* LaMn2Pt3 in No. 191: r2SCAN local magnetic moment on La -0.11 μ_B, local magnetic moment on Mn 3.91 μ_B, local magnetic moment on Pt 0.25 μ_B
* EuGa2 in Imma: r2SCAN local magnetic moment on Eu 6.83 μ_B
* RhNpRuO6 in No. 163: r2SCAN+U local magnetic moment on Rh -0.03 μ_B, local magnetic moment on Np 1.22 μ_B, local magnetic moment on Ru -0.71 μ_B, local magnetic moment on O -0.08 μ_B
* Tl3MnSb2Te6 in No. 12: r2SCAN+rVV10 local magnetic moment on Mn 4.30 μ_B
* Tl3Sc2CrTe6 in No. 12: r2SCAN+rVV10 local magnetic moment on Cr 3.26 μ_B
* C2H20CuLi2N6O22P6 in No. 2: r2SCAN+U+rVV10 local magnetic moment on Cu 0.79 μ_B
* CaLa2Ni3Pt6 in No. 166: r2SCAN local magnetic moment on La -0.04 μ_B, local magnetic moment on Pt 0.09 μ_B
* K3PuSi2O7 in No. 63: r2SCAN local magnetic moment on Pu 4.42 μ_B
* (NH4)2RuCl6 in No. 225: r2SCAN+rVV10 local magnetic moment on Ru 1.35 μ_B, local magnetic moment on Cl 0.05 μ_B
* Sc3Hf3FeTe2 in No. 38: r2SCAN local magnetic moment on Fe 1.55 μ_B
* KAmHP3O10 in No. 2: r2SCAN local magnetic moment on Am 5.48 μ_B
* Ta3MnFe8 in R3m: r2SCAN local magnetic moment on Mn 3.63 μ_B